Simulation summary

According to r2SCAN+rVV10, the band of the bend of OH bonded to Si (mixed with the Si-O stretch of OH bonded to Si; motion of the slab's own bonds; 5 modes per cell) at the reacting site after the step Sn-O-H* + HfCl4 → Sn-O-HfCl3* + HCl (earlier: SnCl4 binds at O-H and loses Cl as HCl, then H2O replaces the grafted group's Cl with OH, releasing HCl (three times)) on α-cristobalite SiO2(101) with a single-silanol density of 4.9 nm⁻² (slab model with a cell area of 1.6 nm²) (remark: such values missed their lab check in r2SCAN+rVV10; the product may have lower forms) has a harmonic wavenumber (intensity-weighted mean) of 889 cm-1.